[TASK] interstitial oxygen near the interface between amorphous Al₂O₃ and bixbyite In₂O₃(001), 1.9 Å from interface 2 in a-Al₂O₃, coordinated by 2 Al and 1 In in the +2 charge state and by 4 Al in the -2 charge state (remark: one site in one model; the defect moves or rebonds away from this site; the same calculation in HSE06 missed its lab check): position of the 0/-2 defect level above the bixbyite In₂O₃ valence band maximum = 1.63 eV